DFT results

Co₂Ag₃Al₃ (space group P4/mmm, tetragonal) / HSE06 / net moment: 0.38 μB per atom
TiMnCoGa (space group F4̄3m, cubic), -1.6% equibiaxial strain in (001) / mTASK / net moment: 1.22 μB per atom
AgCrF₅ (space group Immm, orthorhombic), AFM, alternating (001) planes / PBEsol / net moment: 0.00 μB per atom
Fe2CoPt (space group P-6m2) / PBEsol / net moment: 1.82 μB per atom
SnHfReS₆ (space group P3m1, trigonal) / r2SCAN+rVV10 / net moment: 0.32 μB per atom
Ti₂SiCrC₄ (space group P3m1, trigonal), cell parameters taken from Ti₂SiMoC₄ / r2SCAN / net moment: 0.25 μB per atom
SrFeAlSe₄ (space group P4/nbm, tetragonal), at p = 3 GPa / rSCAN / net moment: 0.71 μB per atom
FeNi₇ (space group P6̄m2, hexagonal) / PBEsol / net moment: 0.88 μB per atom